{"formula": "ullmannite-type PdSbS(001) surface", "sg": "P213", "case": "t_film = 6.3 Å", "xc": "DFT-PBE", "average distance from each atom to its closest neighbor [Å]": 2.474, "slab thickness between the outermost nuclei [Å]": 4.608, "closest atom–atom distance [Å]": 2.468}
{"formula": "NiAs-type SnIr(10-10) surface", "sg": "P63/mmc", "case": "t_film = 6.9 Å", "xc": "DFT-PBEsol", "average distance from each atom to its closest neighbor [Å]": 2.621, "slab thickness between the outermost nuclei [Å]": 5.130, "closest atom–atom distance [Å]": 2.599}
{"formula": "FeCo", "case": "(110)-oriented slab, approximately 10 Å thick, with Ti on the outermost Fe sites", "xc": "DFT-PBEsol", "average distance from each atom to its closest neighbor [Å]": 2.398, "distance between the outermost atomic planes [Å]": 8.444, "separation between a replacement atom and the closest atom in the rest of the thin film [Å]": 2.456}
{"formula": "In3Lu(111) surface", "sg": "Pm-3m", "case": "t_film = 5.2 Å", "xc": "DFT-PBEsol", "average distance from each atom to its closest neighbor [Å]": 3.018, "slab thickness between the outermost nuclei [Å]": 2.874, "closest atom–atom distance [Å]": 3.003}